Computed values

## interstitial O near the interface of orthorhombic Hf0.5Zr0.5O2(100) on amorphous SiO2, 4.8 Å into the amorphous SiO2 from interface 1, bonded to 2 Si at charge 0, bonded to 2 Si at charge -2, Fermi level at the VBM of orthorhombic Hf0.5Zr0.5O2, against O2 molecules
HSE06 results
remark: one site in one model; the defect moves or rebonds away from this site; not checked against measurements
E^f (q = 0): 1.84 eV

## the reaction O2* → 2 O* on Ir(211) precovered with 1.6 (MeCp) per nm², 1.82 nm² cell
harmonic transition-state theory on optB88-vdW//rev-vdW-DF2 results
remark: the same calculation in rev-vdW-DF2 missed its lab check on clean surfaces' barriers; any barrier to entering the layer is left out; no saddle was found on the path
base-10 logarithm of the reaction probability per incident gas molecule at 300 °C, if not blocked by the layer: 0.0

## cluster of 2 platinum atoms on an octahedrally coordinated (1T) PtSe2 monolayer, most stable cluster geometry obtained, surface reaction not included
PBEsol results
remark: the same calculation in r2SCAN+rVV10 missed its lab check; rests on an intact structure that is metastable against reacting with the surface
island binding energy per atom with respect to well-separated adatoms (> 0 if bound): 0.32 eV
energy required to detach a single atom from the cluster onto the bare surface as an isolated adatom: 0.64 eV
energy per atom relative to the bulk metal: 2.43 eV

## aqueous H2O2 + HCl oxidation of the Si–H bond of Si(OH)3-H, 3 additional explicit water molecules, 1 M preassociated etchant, stepwise oxidation
DLPNO-CCSD(T)/CBS//B3LYP-D4 plus ωB97M-V/SMD solvation results
remark: this method missed its lab check; the change with temperature is unreliable
log10 of the Eyring rate constant per bond (s⁻¹) at 80 °C and 1 M preassociated etchant: -4.6

## atomic H adsorbed on Si-terminated NbSi2(10-12) precovered with 5.2 Cl per nm², 1.53 nm² cell
RPBE//rev-vdW-DF2 results
remark: the same calculation in rev-vdW-DF2 missed its lab check on clean surfaces
E_form (ref. H2(g)): -0.12 eV
adsorption energy penalty vs. the clean surface (positive = weaker binding): 0.20 eV

## bare cubic TaN(100), distorted, surface Ta atom (bonded to 5 N and H, and to C of the adsorbate; 0.7 Å below the adsorbate-free surface's top heavy atom; one of 2 alike) beside intact adsorbed GaMe3, coverage 0.65 per nm²
PBEsol ΔSCF on r2SCAN+rVV10 geometries results
remark: its lab check passed, but had no case like this; the thin slab distorts; the surface is metastable, as it has a lower form; the slab is probably too thin, so it may be 0.4 eV off
tantalum 4f7/2 core-electron binding energy shift (ΔCEBE) from the same level in the substrate: -0.09 eV

## nitrogen on the oxygen site near the interface of a-Al2O3 on a-In3GaZn2O8, within non-crystalline In3GaZn2O8, 6.9 Å from interface no. 1
r²SCAN results
remark: one site in one model; shallow levels aren't counted; includes a wider rearrangement of the stack; a more oxidized form may be more stable
stable charge state q at EF = EV (amorphous In3GaZn2O8): 5 e
stable charge state at the CBM of amorphous In3GaZn2O8: -1 e

## cubic Sc2O3 (space group Ia-3), Re on Sc's site, on the 8a site with 6 O neighbours at a mean 2.12 Å
DD-RSH-CAM results
remark: spin-orbit coupling matters here, and is left out; less sure for a partly filled d or f shell; the host's gap may be too wide
(1+/0) donor level above the valence band: 5.31 eV
(1+/0) donor level below the conduction band: 1.97 eV
(0/1-) acceptor level above the valence band: 6.23 eV
(0/1-) acceptor level below the conduction band: 1.05 eV
(1-/2-) double acceptor level above the valence band: 6.50 eV
(1-/2-) double acceptor level below the conduction band: 0.77 eV

## (10-10) surface of GaN, capped with one NH2 per top-layer Ga and one H per top-layer N, after uptake of 8.1 HCl per nm², removal of one surface atom as GaCl3(g), A = 0.99 nm² per surface cell
r2SCAN+rVV10 results
remark: not checked against measurements; an upper bound
removal energy at the easiest site found, with any ligands taken from the surface: 3.94 eV

## solid ZrO2 (space group P21/c), etch reaction ZrO2(s) + 4 Htfac(g) → Zr(tfac)4(g) + 2 H2O(g) (tfac = trifluoroacetylacetonate)
rev-vdW-DF2//r2SCAN+rVV10 results
remark: only r2SCAN+rVV10 has a lab check's verdict
total reaction energy per atom removed: -0.26 eV

## α-cristobalite SiO2(101) slab with single (Q3) silanols at a coverage of 4.9 nm⁻², O atom (in C4H10O2Sb; bonded to C and Sb; accepting an H bond from O) of the adsorbed product of the step O-H* + Sb(OEt)3 → O-Sb(OEt)2* + EtOH, surface concentration Γ = 0.61 nm⁻²
r2SCAN+rVV10 results
remark: the product may have lower forms
r(O-C): 1.44 Å
r(O-Sb): 1.98 Å
H···A hydrogen-bond length (accepted from O): 1.65 Å
height h above the top non-H atom of the adsorbate-free slab: 1.4 Å

## gaseous MnCl(CO)4, name: tetracarbonylchloromanganese
r2SCAN-D4//ωB97X-D3(BJ) results
remark: not checked against measurements; this method's vertical and adiabatic electronic energies are in an impossible order, so at least one is poor
adiabatic IE: 9.10 eV

## wurtzite AlN (space group P6_3mc), Zr substitutional on Al (Zr_Al), charge 0, spin 1/2, about Cs symmetry, nucleus: N with 3 Al at 1.85 to 1.87 Å and 1 Zr at 2.13 Å, 2.13 Å from the atom with the most spin
DD-PBE0 on HSE06 geometries results
isotropic hyperfine parameter A_iso of ¹⁴N: -0.44 MHz
dipolar hyperfine coupling T of ¹⁴N (A∥ = A_iso + 2T): 2.11 MHz
N↑ − N↓ in the atom's Voronoi cell: 0.054 electrons

## polar Pca2₁ phase of HfO2 with 6.25 cat.% Ca and 6.25 cat.% W, no applied stress, one quasirandom Hf28Ca2W2O64 supercell, single-domain homogeneous reversal by way of the T phase (P4_2/nmc)
LDA results
remark: the same calculation in r2SCAN+rVV10 missed its lab check; real films switch at far lower fields
ideal coercive field from the steepest point of the switching energy profile, forward: 13.0 MV/cm
intrinsic coercive field for backward switching, from the steepest slope of the energy path: 15.0 MV/cm

## amorphous Ga2O3, O atom (bonded to 3 Ga; 3.05 Å from the defect) at an O vacancy holding one H (charge -1; as H on metal; the missing O was bonded to 3 Ga; nearest metals Ga at 1.7 Å, Ga at 1.7 Å, Ga at 2.0 Å, Ga at 3.3 Å and Ga at 3.3 Å)
HSE06 on r2SCAN geometries results
remark: such values missed their lab check; a learned potential made the glass; metals trap two of the electrons
¹⁷O quadrupole coupling constant (C_Q): 6.48 MHz

## Ga_As defect near the Al2O3/In0.5Ga0.5As(001) interface with cation termination, site bound to 2 Ga and 2 In in In0.5Ga0.5As, 0.7 Å from interface 2, where its lower cation-terminated (001) face meets Al2O3
HISS results
remark: one site in one model; one charge is only metastable; includes a wider rearrangement of the stack; not converged with the cell's size; its depth differs with its charge; the same calculation in HSE06 missed its lab check
(0/-1) charge transition level above the VBM of In0.5Ga0.5As: 1.24 eV
(0/-2) charge transition level above the VBM of In0.5Ga0.5As: 1.07 eV

## θ-Al2O3, vacancy–N complex (V_O–N_O), charge 0, spin 1/2, on the O site with 3 Al at a mean 1.83 Å and the O site with 4 Al at a mean 1.93 Å, about Cs symmetry, nucleus: Al with 3 O at 1.75 to 1.78 Å, with the most spin
r2SCAN on HSE06 geometries results
remark: this charge is never the stable one
²⁷Al quadrupolar coupling constant: 6.07 MHz
N↑ − N↓ in the atom's Voronoi cell: 0.477 electrons

## bare m-ZrO2(-111) surface, Cl atom (bonded to Ti, and to Zr of the surface; one of 3 alike) of intact adsorbed TiCl4, surface concentration Γ = 0.75 nm⁻²
HSE06 ΔSCF on r2SCAN+rVV10 geometries results
remark: its lab check passed, but had no case like this
binding energy Eb of the chlorine 2p3/2 level with respect to the vacuum level of the surface without adsorbates (calibrated to one measured line): 204.11 eV

## monoclinic HfO2, Ta–In complex (Ta_Hf–In_Hf), charge +1, spin 1/2, about C1 symmetry, nucleus: O with 1 Ta at 2.03 Å, 1 Hf at 2.04 Å and 1 In at 2.11 Å, 2.81 Å from the atom with the most spin
DD-PBE0 on HSE06 geometries results
isotropic ¹⁷O hyperfine constant A_iso: -2.96 MHz
A_dip(¹⁷O) (A∥ = A_iso + 2A_dip): -3.29 MHz
¹⁷O quadrupolar coupling constant CQ: 1.65 MHz
N↑ − N↓ in the atom's Voronoi cell: 0.016 electrons

## CuAu-I ordered InGaAs2 (space group P-4m2), Be on Ga's site next to Si on In's site, In and Ga in alternate (001) planes (the real alloy is mostly random), charge 0, C1 symmetry, local vibrational mode: the 2nd highest of 6
RPBE at r2SCAN's lattice results
harmonic wavenumber for a supercell of 64 lattice sites with single-k-point sampling: 449 cm^-1

## [CH3][N]1[SiH]2[N]([CH3])[C]12[CH3] adsorbed on Ni(111)
detailed balance with unit sticking on rev-vdW-DF2 results
remark: this method missed its lab check on binding energies; some starts fell apart, so it may be short-lived
log10 of the desorption rate constant in s⁻¹ at 200 °C: -19.9
log10 of the desorption rate constant in s⁻¹ at 300 °C: -13.4
log10 of the desorption rate constant in s⁻¹ at 400 °C: -8.8

## ferroelectric orthorhombic (Pca2_1) Hf0.5Zr0.5O2(111) sandwiched between short-circuited Pt(111) electrodes, 6 cation planes thick, ordered alloy, fcc Pt strained to fit the film, abrupt single-domain model, polarization counted from cubic fluorite, with 1/2 O added and 1/2 H added for each outermost cation at its top interface, polarized away from the top interface
TASK on r2SCAN+rVV10 geometries results
remark: not checked against measurements; an electrode reconstructed
internal electric field along the film normal (positive along the polarization): -4.5 MV/cm

## cluster of 5 bismuth atoms on an octahedrally coordinated (1T) SnS2 monolayer, most stable cluster geometry obtained, surface reaction not included
PBEsol results
remark: the same calculation in r2SCAN+rVV10 missed its lab check; the intact adatom is only metastable
island binding energy per atom with respect to well-separated adatoms (> 0 if bound): 1.13 eV
energy required to detach a single atom from the cluster onto the bare surface as an isolated adatom: 1.33 eV

## In-Zn-O in the amorphous phase (In:Zn at. ratio 2:1), O atom (bonded to 3 In and 1 Zn; 2.67 Å from the defect) at an O vacancy with one H 2.5 Å away (charge -1; as H on metal; the missing O was bonded to 4 In; the metals nearest to the vacant site are In at 1.6 Å, In at 1.9 Å, In at 2.4 Å, In at 2.6 Å and Zn at 3.6 Å)
LAK on r2SCAN geometries results
remark: such values missed their lab check; a learned potential made the glass; it may ionize in a larger cell; metals trap two of the electrons, and in HSE06 such forms are almost never as stable as charge +1; the sign means little, as η is near 1
¹⁷O quadrupole coupling constant (C_Q): -1.55 MHz

## Si vacancy near the interface of nitridated SiO2 with the polar faces of 4H-SiC, 1.3 Å into the 4H-SiC from interface 2, the C face, (000-1), of 4H-SiC against nitrided SiO2, at a site bonded to 2 C + 2 N
HSE06 results
remark: one site in one model; includes a wider rearrangement of the stack; this method missed its lab check
U_eff = E(q+1) + E(q−1) − 2E(q) at q = -1: 0.81 eV
U_eff = E(q+1) + E(q−1) − 2E(q) at q = -2: 0.52 eV
U_eff = E(q+1) + E(q−1) − 2E(q) at q = -3: 0.68 eV

## In-Zn-O in the amorphous phase (In:Zn at. ratio 1:5), Zn atom (bonded to 4 O; 3.83 Å from the defect) at interstitial H (charge +1; as a hydroxyl; nearest metals Zn at 2.3 Å, Zn at 2.3 Å, Zn at 2.6 Å, Zn at 2.6 Å and Zn at 2.7 Å)
LAK on r2SCAN geometries results
remark: such values missed their lab check; a learned potential made the glass
C_Q (e²qQ/h) of ⁶⁷Zn: 6.1 MHz

## diffusion of the pair of substitutional S and a vacancy on Cu sites along the (211) twin boundary in θ-CuAl2
RPBE results
remark: not checked against measurements; the defect's lowest form includes an antisite, and might come apart
segregation energy of the defect from the CuAl2 lattice interior (negative = trapped at the boundary): -0.73 eV

## HCO adsorbed on Rh(211) precovered with 5.6 Cl per nm², 1.07 nm² cell
RPBE//rev-vdW-DF2 results
remark: the same calculation in rev-vdW-DF2 missed its lab check on clean surfaces
formation energy referenced to gas-phase CH4, H2O and H2: 2.34 eV
adsorption energy penalty vs. the clean surface (positive = weaker binding): 0.45 eV

## amorphous 5:1:3 indium-gallium-zinc oxide, H atom (neighbours Zn at 1.62 Å (which has 3 O), Zn at 1.68 Å (3 O); nearest O at 2.51 and 2.55 Å) at an O vacancy holding one H (charge 0; as H on metal; the missing O was bonded to 1 Ga and 2 Zn; nearest metals Zn at 1.6 Å, Zn at 2.0 Å, Ga at 2.3 Å, In at 3.1 Å and Ga at 3.4 Å)
LAK on r2SCAN geometries results
remark: not checked against measurements; a learned potential made the glass; it may ionize in a larger cell; this form is never the stable one in HSE06
¹H a_iso: 11.5 MHz
smallest-magnitude principal value of the ¹H hyperfine tensor: 10.6 MHz
¹H A-tensor principal value (middle by absolute value): 10.7 MHz
principal ¹H hyperfine coupling constant of greatest magnitude: 13.2 MHz

## gaseous Mg(allyl)2, name: bis(allyl)magnesium
binary-encounter-Bethe (BEB) theory on G0W0 levels//ωB97X-D3(BJ) results
remark: this method missed its lab check
maximum total ionisation cross section by electron impact: 19.7 Å²

## PtCl2(CO)2 adsorbed on Si-terminated PtSi(011) (axes b < a < c) precovered with 5.7 I per nm², lateral cell area: 1.58 nm²
optB88-vdW//rev-vdW-DF2 results
remark: the same calculation in rev-vdW-DF2 missed its lab check on clean surfaces; the surface itself rearranges; it may split as it lands
ΔE_ads (negative for stable adsorption): -0.70 eV

## a-Si2N2O with coverages of 1.7 nm⁻² for NH2, 3.4 nm⁻² for OH and 3.4 nm⁻² for NH, etch step (*O)2Si(OH)2 + H2O(g) → (*O)Si(OH)3 + *OH (H2O breaking the Si-O back bond; once the site has reacted with 1 H2O), surface Si with pre-reaction bonds to O of 1.60, 1.63, 1.63 and 1.63 Å, of which the 1.60 Å one breaks, lateral cell area 1.18 nm²
r2SCAN+rVV10 results
remark: one patch of a glass that a learned potential made; one site of one small amorphous model; the surface is metastable, as it has a lower form
computed thin-slab bandgap (before the etch step, surface states included): 4.48 eV
computed electronic band gap of the thin slab in the transition structure, with surface states included: 4.45 eV